Simulation summary

## non-crystalline InGaZnO₄, Zn atom (bonded to 4 O; 3.82 Å from the defect) at an O vacancy (charge +2; the missing O was bonded to 1 In, 1 Ga and 1 Zn; nearest metals Zn at 2.0 Å, Ga at 2.3 Å, In at 2.5 Å, Ga at 3.1 Å and Ga at 3.3 Å)
HSE06 on r2SCAN geometries results
remark: such values missed their lab check; a learned potential made the glass
electric quadrupole interaction constant C_Q(⁶⁷Zn): -10.5 MHz